First-principles data

We ran r²SCAN on interstitial H atom in the vicinity of the a-Al₂O₃/a-SiO₂ interface (z = 3.6 Å into a-SiO₂ (z = 0 at interface 2), nearest bonded atoms 1 O at q = +1 and 1 Si at q = -1) (remark: one site in one model; shallow levels aren't counted) and found that its stable charge state at the VBM of amorphous Al₂O₃ is 1 e and its stable charge state with the Fermi level at the conduction band minimum of a-Al₂O₃ is -1 e.